{"formula": "Al1 As1 B2 P2", "sg": "P3m1", "xc": "SevenNet-l3i5 (machine-learned potential)", "remark": "doubtful: it relaxed to a cell whose proportions differ from the given one's by over 8%", "elastic constant C44 [GPa]": 32.36}